r²SCAN+D4 gives YOI (space group P4/nmm) a density of 5.36 g/cm³ and an energy above competing phases of -113 meV/atom.
r2SCAN meta-GGA gives K2SnF6 (potassium hexafluorostannate) (space group P-3m1) a density of 3.76 g/cm³, an energy above competing phases of -68 meV/atom and a cohesive energy of 4.13 eV/atom.
r²SCAN+rVV10 predicts that YAgCs2Br6 (space group Fm-3m) has a density of 4.51 g/cm³, an energy above competing phases of -1 meV/atom and a cohesive energy of 3.62 eV/atom.
r²SCAN+rVV10 predicts that LuInSe2 (space group R-3m) has a density of 6.87 g/cm³, an energy above competing phases of 36 meV/atom and a cohesive energy of 4.58 eV/atom.